Q: What does PBEsol give for the neutral point defect Rh_Mg (next to 3 Rh) in intermetallic Ba₄Mg₂RhCu (space group P6̄m2) (32-atom simulation cell, with respect to the elemental phases) (remark: doubtful)?
A: The formation energy is 0.3 eV.

Task: estimate the r2SCAN+D3(BJ)-ATM+SOC result for the neutral point defect V_Rh in CuRhSiS₄ (space group Imma) (56-atom simulation cell, with respect to the elemental phases) (remark: doubtful: it includes the strain energy of another functional's geometry).
Answer: formation energy 4.2 eV

Q: What does PBEsol give for a neutral V vacancy in VRh2Ga (space group I4/mmm) (32-atom cell, from the pure elements)?
A: The formation energy is 1.9 eV.

Q: What does MACE-MPA-0 (machine-learned potential) give for a neutral W vacancy (site 2 of 3) in Ti2W3C2N3 (space group P3m1) (40-atom cell, from the pure elements)?
A: The formation energy is 2.5 eV.

Q: What does r2SCAN give for the neutral point defect Biᵢ in intermetallic Y₆PdBi₂ (space group P31m) (27-atom simulation cell, with respect to the elemental phases) (remark: doubtful: a label or description may not fit the structure that was computed)?
A: The formation energy is -0.1 eV.

Task: estimate the r2SCAN result for the neutral point defect Pt_V in intermetallic V₂FePt₆ (space group P6̄2m) (27-atom simulation cell, with respect to the elemental phases) (remark: not the ground state; doubtful: it includes the strain energy of another functional's geometry).
Answer: formation energy 1.3 eV

Task: estimate the PBEsol result for the neutral point defect V_Be (site 2 of 2) in intermetallic Be₂Ru (space group P6₃/mmc) (supercell size: 36 atoms, chemical potential limit: Be-rich).
Answer: formation energy 1.9 eV

Q: What does SCAN give for a neutral Pd vacancy in PdRh2Se4 (space group I41/amd) (28-atom cell, from the pure elements) (remark: doubtful: it includes the strain energy of another functional's geometry)?
A: The formation energy is 0.9 eV.